First-principles data

Within r²SCAN with HSE06 band edges, N$_{i}$ in wurtzite-derived Mg$_{2}$PN$_{3}$ (in the growth that favours it most) is found to have a formation energy with the Fermi level at midgap of 4.53 eV. Within r²SCAN with HSE06 band edges, F$_{O}$ in triclinic Ba$_{8}$Al$_{10}$O$_{5}$(BO$_{3}$)$_{12}$ (space group P$\bar{1}$) (site 2i at 0.06 0.29 0.87, in the growth that favours it most) is found to have a formation energy with the Fermi level at midgap of 0.49 eV.